Computed values

formula & space group & theory & result \\
\hline
Ba5Ru2O9Br2 & P63/mmc & DFT (r2SCAN) & ∂E$_{g}$/∂p -10.9 meV/GPa; computed slope of E$_{g}$ versus the natural logarithm of volume 0.55 eV; computed V(∂E$_{g}$^dir/∂V) 0.52 eV; volume scaling exponent of the magnetic moment 0.11; bulk modulus of elasticity 50.9 GPa \\
TaHfN$_{3}$ & #62 & DFT (r2SCAN) & ∂E$_{g}$/∂p -8.6 meV/GPa; computed slope of E$_{g}$ versus the natural logarithm of volume 2.34 eV; computed V(∂E$_{g}$^dir/∂V) 2.10 eV; bulk modulus of elasticity 273 GPa \\
Ba2MoO3F4 & Cc & DFT (r2SCAN) & ∂E$_{g}$/∂p 9.2 meV/GPa; computed slope of E$_{g}$ versus the natural logarithm of volume -0.58 eV; computed V(∂E$_{g}$^dir/∂V) -0.58 eV; bulk modulus of elasticity 63.2 GPa \\
W$_{2}$Ag$_{3}$Na$_{3}$O$_{6}$F$_{6}$ & #148 & DFT (r2SCAN) & ∂E$_{g}$/∂p -14.9 meV/GPa; computed slope of E$_{g}$ versus the natural logarithm of volume 0.85 eV; computed V(∂E$_{g}$^dir/∂V) 1.31 eV; bulk modulus of elasticity 57.3 GPa \\